DFT results

According to r2SCAN+rVV10, the etch step (*N)2SiF2 + HF(g) + iPrOH(g) → (*N)SiF3 + *NH + CH3(CH(CH3)(OH))(g) (HF breaking the Si-N back bond, with iPrOH as the proton's relay; once the site has reacted with 1 HF; the site also has a dative bond to *NH2) on β-Si3N4(0001) with 6.0 NH2 and 6.0 NH per nm² (1.50 nm² cell) (remark: the product has a lower form) has a theoretical thin-slab E_gap incl. surface states after reaction and desorption of any volatile product of 3.95 eV.
According to r2SCAN on r2SCAN+rVV10 geometries, a Cl atom (in Cl3Si; bonded to Si; one of 3 alike) of reacted SiCl4 (split into Cl3Si (on O) and Cl (on Zn)) on fluorinated wurtzite-phase ZnO(10-10) carrying 11.9 F/nm² (coverage 0.75 per nm²) (remark: the surface is metastable, as it has a lower form; other products may be lower) has an atoms-in-molecules (AIM) charge on Cl in the ground state of -0.72 e, a final-state partial charge on Cl from Bader analysis, including the charge of the core hole of 0.02 e, a screening electrons gained by the adsorbate with the core hole (Bader count, which overstates charge transfer) of 0.16 and an initial-state ΔBE(Cl 2p3/2) range across like atoms (max − min) of 0.24 eV.